| Compound | Case | Method | Remark | Log10 of the net rate per site in s⁻¹, ignoring competing reactions (150 °C) | Log10 of the net rate per site in s⁻¹, ignoring competing reactions (250 °C) | Log10 of the net rate per site in s⁻¹, ignoring competing reactions (350 °C) | Log10 of the net rate per site in s⁻¹, ignoring competing reactions (450 °C) |
|---|---|---|---|---|---|---|---|
| amorphous SiO2 with 4.1 OH/nm² | reaction tBuCOOH → O2CtBu* + H* (by O-H scission, opening one of the surface's Si-O bonds; tBuCOOH = pivalic acid), 1.45 nm² cell, gas at 10 Pa | transition-state theory on ωB97M-V//r2SCAN+rVV10 | r2SCAN+rVV10 missed its lab check on sticking probabilities; one patch of a glass that a learned potential made; the product can fall back, so it assumes a further step that takes 1 s; the slab has a lower form; with estimated vibrations | -5.2 | -6.9 | -8.2 | -9.1 |